First-principles data

Task: estimate the r²SCAN result for CoAl₃ in P6₃/mmc.
Answer: states at the Fermi level per eV per atom of its element (Co 3d) 0.29 and states at the Fermi level per eV per atom of its element (Al 3p) 0.10

Q: What does r²SCAN give for Ti₂AgC in P6₃/mmc?
A: The states at the Fermi level per eV per atom of its element (Ti 3d) is 0.96, the states at the Fermi level per eV per atom of its element (Ag 4d) is 0.064 and the states at the Fermi level per eV per atom of its element (C 2p) is 0.070.

Q: What does r²SCAN give for FePd2Au3 in P-1?
A: The states at the Fermi level per eV per atom of its element (Fe 3d) is 0.93, the states at the Fermi level per eV per atom of its element (Pd 4d) is 0.29 and the states at the Fermi level per eV per atom of its element (Au 5d) is 0.11.

Task: estimate the r²SCAN result for Mg₃Pd₂AgIn₃ in P6̄2m.
Answer: states at the Fermi level per eV per atom of its element (Pd 4d) 0.16, states at the Fermi level per eV per atom of its element (Ag 4d) 0.047, states at the Fermi level per eV per atom of its element (In 5s) 0.088 and states at the Fermi level per eV per atom of its element (In 5p) 0.47

Q: What does r²SCAN give for perovskite-type HoRh₃B?
A: The states at the Fermi level per eV per atom of its element (Ho 5d) is 0.057, the states at the Fermi level per eV per atom of its element (Rh 4d) is 0.96 and the states at the Fermi level per eV per atom of its element (B 2p) is 0.022.

Q: What does r²SCAN give for SrAu4In4 in P42/nmc?
A: The states at the Fermi level per eV per atom of its element (Sr 4d) is 0.46, the states at the Fermi level per eV per atom of its element (Au 5d) is 0.075, the states at the Fermi level per eV per atom of its element (In 5s) is 0.11 and the states at the Fermi level per eV per atom of its element (In 5p) is 0.43.

Q: What does r²SCAN give for Ni6ZnAl in P-6m2?
A: The states at the Fermi level per eV per atom of its element (Ni 3d) is 0.71, the states at the Fermi level per eV per atom of its element (Zn 3d) is 0.011 and the states at the Fermi level per eV per atom of its element (Al 3p) is 0.17.

Task: estimate the r²SCAN result for MgVPt₂ in P4/mmm.
Answer: states at the Fermi level per eV per atom of its element (V 3d) 0.95 and states at the Fermi level per eV per atom of its element (Pt 5d) 0.21

Task: estimate the r²SCAN result for Y₈NiSn₂ in C2/m.
Answer: states at the Fermi level per eV per atom of its element (Y 4d) 0.87, states at the Fermi level per eV per atom of its element (Ni 3d) 0.44, states at the Fermi level per eV per atom of its element (Sn 5s) 0.010 and states at the Fermi level per eV per atom of its element (Sn 5p) 0.15

Q: What does r²SCAN give for YZr7 in Fm-3m?
A: The states at the Fermi level per eV per atom of its element (Y 4d) is 0.81 and the states at the Fermi level per eV per atom of its element (Zr 4d) is 1.33.

Q: What does r2SCAN+rVV10 give for Y₆GeAs₂Te₃ in C2/m?
A: The states at the Fermi level per eV per atom of its element (Y 4d) is 0.53, the states at the Fermi level per eV per atom of its element (Ge 4s) is 0.003, the states at the Fermi level per eV per atom of its element (Ge 4p) is 0.089, the states at the Fermi level per eV per atom of its element (As 4s) is 0.003, the states at the Fermi level per eV per atom of its element (As 4p) is 0.055 and the states at the Fermi level per eV per atom of its element (Te 5s) is 0.002.

Q: What does r²SCAN give for Ca₃YPt₈ in R3m?
A: The states at the Fermi level per eV per atom of its element (Ca 3d) is 0.39, the states at the Fermi level per eV per atom of its element (Y 4d) is 1.03 and the states at the Fermi level per eV per atom of its element (Pt 5d) is 0.67.

Q: What does r²SCAN give for YZnAl in P6₃/mmc?
A: The states at the Fermi level per eV per atom of its element (Y 4d) is 1.15, the states at the Fermi level per eV per atom of its element (Zn 3d) is 0.023 and the states at the Fermi level per eV per atom of its element (Al 3p) is 0.37.

Task: estimate the r²SCAN result for Zr₄Co₃Rh in Pm.
Answer: states at the Fermi level per eV per atom of its element (Zr 4d) 0.55, states at the Fermi level per eV per atom of its element (Co 3d) 0.40 and states at the Fermi level per eV per atom of its element (Rh 4d) 0.17

Q: What does r²SCAN give for Pd₁₄PtAg in Amm2?
A: The states at the Fermi level per eV per atom of its element (Pd 4d) is 1.19, the states at the Fermi level per eV per atom of its element (Pt 5d) is 1.38 and the states at the Fermi level per eV per atom of its element (Ag 4d) is 0.14.

Task: estimate the r²SCAN result for Tm₁₀Mn₁₃C₁₈ in I4̄3m.
Answer: states at the Fermi level per eV per atom of its element (Tm 5d) 0.18, states at the Fermi level per eV per atom of its element (Mn 3d) 0.52 and states at the Fermi level per eV per atom of its element (C 2p) 0.12

Task: estimate the r²SCAN result for La₈Zn in I4/mmm.
Answer: states at the Fermi level per eV per atom of its element (La 5d) 1.22, states at the Fermi level per eV per atom of its element (La 4f) 0.14 and states at the Fermi level per eV per atom of its element (Zn 3d) 0.015

Q: What does r²SCAN give for Sc6GeSe3S2 in C2/m?
A: The states at the Fermi level per eV per atom of its element (Sc 3d) is 0.78, the states at the Fermi level per eV per atom of its element (Ge 4s) is 0.005, the states at the Fermi level per eV per atom of its element (Ge 4p) is 0.095, the states at the Fermi level per eV per atom of its element (Se 4p) is 0.070 and the states at the Fermi level per eV per atom of its element (S 3p) is 0.038.

Task: estimate the r²SCAN result for CaRhSn in P4/nmm.
Answer: states at the Fermi level per eV per atom of its element (Ca 3d) 0.46, states at the Fermi level per eV per atom of its element (Rh 4d) 0.60, states at the Fermi level per eV per atom of its element (Sn 5s) 0.019 and states at the Fermi level per eV per atom of its element (Sn 5p) 0.51

Q: What does r²SCAN give for HfCoRhCu in Pmmm?
A: The states at the Fermi level per eV per atom of its element (Hf 5d) is 0.14, the states at the Fermi level per eV per atom of its element (Co 3d) is 0.84, the states at the Fermi level per eV per atom of its element (Rh 4d) is 0.29 and the states at the Fermi level per eV per atom of its element (Cu 3d) is 0.072.

Q: What does r²SCAN give for Fe₂Pd₃ in Cmcm?
A: The states at the Fermi level per eV per atom of its element (Fe 3d) is 0.63 and the states at the Fermi level per eV per atom of its element (Pd 4d) is 0.21.

Q: What does r²SCAN give for FeZn in Pmma?
A: The states at the Fermi level per eV per atom of its element (Fe 3d) is 0.57 and the states at the Fermi level per eV per atom of its element (Zn 3d) is 0.011.

Task: estimate the r²SCAN result for ZrTi2SnC in P4/mmm.
Answer: states at the Fermi level per eV per atom of its element (Zr 4d) 0.36, states at the Fermi level per eV per atom of its element (Ti 3d) 0.60, states at the Fermi level per eV per atom of its element (Sn 5s) 0.004, states at the Fermi level per eV per atom of its element (Sn 5p) 0.065 and states at the Fermi level per eV per atom of its element (C 2p) 0.054

Q: What does r²SCAN give for Ni₂Ir in Cm?
A: The states at the Fermi level per eV per atom of its element (Ni 3d) is 1.25 and the states at the Fermi level per eV per atom of its element (Ir 5d) is 0.74.

Q: What does r²SCAN give for Zr₃Zn₂ in C2/m?
A: The states at the Fermi level per eV per atom of its element (Zr 4d) is 0.82 and the states at the Fermi level per eV per atom of its element (Zn 3d) is 0.013.

Q: What does r²SCAN give for HfCu₄Ag in F4̄3m?
A: The states at the Fermi level per eV per atom of its element (Hf 5d) is 1.05, the states at the Fermi level per eV per atom of its element (Cu 3d) is 0.15 and the states at the Fermi level per eV per atom of its element (Ag 4d) is 0.057.

Q: What does r²SCAN give for Ca₂Ir₃CuSi₄ in P4̄m2?
A: The states at the Fermi level per eV per atom of its element (Ca 3d) is 0.45, the states at the Fermi level per eV per atom of its element (Ir 5d) is 0.54, the states at the Fermi level per eV per atom of its element (Cu 3d) is 0.14 and the states at the Fermi level per eV per atom of its element (Si 3p) is 0.45.

Q: What does r²SCAN give for Sr₃Ag₂Ga₉ in Immm?
A: The states at the Fermi level per eV per atom of its element (Sr 4d) is 0.23, the states at the Fermi level per eV per atom of its element (Ag 4d) is 0.045, the states at the Fermi level per eV per atom of its element (Ga 4s) is 0.041 and the states at the Fermi level per eV per atom of its element (Ga 4p) is 0.19.

Q: What does r²SCAN give for IrVO5 in C2/c?
A: The states at the Fermi level per eV per atom of its element (Ir 5d) is 0.34, the states at the Fermi level per eV per atom of its element (V 3d) is 0.031 and the states at the Fermi level per eV per atom of its element (O 2p) is 0.077.

Q: What does r²SCAN give for PrPt in Pnma?
A: The states at the Fermi level per eV per atom of its element (Pr 5d) is 0.70 and the states at the Fermi level per eV per atom of its element (Pt 5d) is 0.11.

Task: estimate the r2SCAN+U result for Cr₃Nb₆O₁₁ in P3̄m1.
Answer: states at the Fermi level per eV per atom of its element (Cr 3d) 0.67, states at the Fermi level per eV per atom of its element (Nb 4d) 0.26 and states at the Fermi level per eV per atom of its element (O 2p) 0.052

Q: What does r²SCAN give for V₆NiGa in Pm3̄?
A: The states at the Fermi level per eV per atom of its element (V 3d) is 1.15, the states at the Fermi level per eV per atom of its element (Ni 3d) is 0.56, the states at the Fermi level per eV per atom of its element (Ga 4s) is 0.026 and the states at the Fermi level per eV per atom of its element (Ga 4p) is 0.19.